First-principles data

La2Mn2O3Te2 (I4/mmm), -0.8% biaxial strain in the (100) plane; PBEsol; lowest optical-branch frequency at the BZ center (negative for an imaginary mode): 59.28 cm^-1
ZrCu5P (P4/mmm); PBEsol; electronic DOS in a window of about ±0.2 eV centered on the Fermi energy: 0.674 states/eV per atom
Ga2AlBN4 (P-42m); PBEsol; bulk elastic modulus: 226 GPa
ScTiSnN (P63mc); PBEsol+DMFT; largest local d moment surviving at long times in the paramagnet: 0.115 Bohr magnetons; largest instantaneous d-electron local moment: 1.566 Bohr magnetons; quasiparticle mass enhancement 1/Z: 1.139